First-principles data

Task: estimate the GGA-PBEsol result for Zr11Al7 (P-31m).
Answer: bulk modulus 110 GPa

Q: What does r²SCAN give for Ni$_6$SiO$_8$ (Fm$\bar{3}$m, #225)?
A: The largest atomic moment is 1.58 μB, the magnetisation is 0.00 T and the lead of parallel spins over the best other order is -147.8 meV per magnetic atom.

Task: estimate the HSE result for Ti$_5$O$_9$(SO$_3$) (P$\bar{1}$, #2).
Answer: energy of formation -2.79 eV/atom

Task: estimate the r²SCAN result for Sr3Bi4O9 (Cc) (temperature: 300).
Answer: lattice thermal conductivity along c at 300 K by the Boltzmann equation in r2SCAN 0.90 W/(m K)

Task: estimate the HSEsol result for Cd2ZnGaSi2As5S (P1).
Answer: volume 22.6 Å³/atom

Q: What does HSE give for Ru$_2$ZrGe (Fm$\bar{3}$m, #225)?
A: The calculated least direct gap is 0.71 eV.

Task: estimate the Boltzmann equation in r2SCAN, with Li's mass set to 1 result for layered lithium niobite (temperature: 300, mass of: Li, mass: 1.0).
Answer: mean lattice thermal conductivity at 300 K by the Boltzmann equation in r2SCAN, with one element's mass changed 60.33 W/(m K), lattice thermal conductivity in its best direction at 300 K by the Boltzmann equation in r2SCAN, with one element's mass changed 82.27 W/(m K), lattice thermal conductivity in its worst direction at 300 K by the Boltzmann equation in r2SCAN, with one element's mass changed 16.44 W/(m K), ratio of the best direction's lattice thermal conductivity to the worst's at 300 K by the Boltzmann equation in r2SCAN, with one element's mass changed 5.00, mean lattice thermal conductivity with one isotope of each element at 300 K by the Boltzmann equation in r2SCAN, with one element's mass changed 60.44 W/(m K) and mean width of the phonons, as a share of their frequency, at 300 K by the Boltzmann equation in r2SCAN, with one element's mass changed 0.91 %

Task: estimate the GGA-PBEsol result for U$_2$Cr$_2$C$_3$ (C2/m, #12).
Answer: density 12.54 g/cm³, energy above competing phases -95 meV/atom and states at Fermi level 0.88 per eV per atom

Task: estimate the r2SCAN+U result for Ca$_3$Mo$_2$O$_7$ (Cc, #9) (remark: without scattering by spins).
Answer: lattice thermal conductivity along a at 300 K by the Boltzmann equation in r2SCAN+U 4.29 W/(m K), lattice thermal conductivity along b at 300 K by the Boltzmann equation in r2SCAN+U 5.03 W/(m K), lattice thermal conductivity along c at 300 K by the Boltzmann equation in r2SCAN+U 5.58 W/(m K), lattice thermal conductivity in its best direction at 300 K by the Boltzmann equation in r2SCAN+U 5.58 W/(m K) and mean lattice thermal conductivity with one isotope of each element at 300 K by the Boltzmann equation in r2SCAN+U 5.00 W/(m K)

Q: What does r2SCAN+U give for Ca2MgMoO6 (P21/c)?
A: The energy of formation is -2.87 eV/atom.

Task: estimate the r2SCAN+rVV10 result for MgAl$_2$SiN$_4$ (Pmn2$_1$, #31) (temperature: 300).
Answer: lattice thermal conductivity along c at 300 K by the Boltzmann equation in r2SCAN 109.91 W/(m K)

Q: What does r2SCAN+U give for Na$_2$NiTiO$_4$ (P2/c, #13)?
A: The energy of formation is -2.31 eV/atom.

Q: What does r²SCAN give for CuTa$_3$O$_8$ (C2/c, #15)?
A: The density is 7.47 g/cm³ and the cohesive energy is 6.95 eV/atom.

Task: estimate the r²SCAN result for ZnBe$_2$V$_2$O$_8$ (P$\bar{3}$, #147).
Answer: net moment 0.00 μB/atom

Task: estimate the r2SCAN+U with the gap of HSE06, with independent particles result for Ca$_2$VO$_3$ (P$\bar{3}$m1, #164).
Answer: film's extinction coefficient k at 193 nm 0.33 and film's refractive index n at 193 nm 2.38

Q: What does r²SCAN give for RuBe$_3$(210) surface (Pnma, #62)?
A: The surface energy is 2.56 J/m2.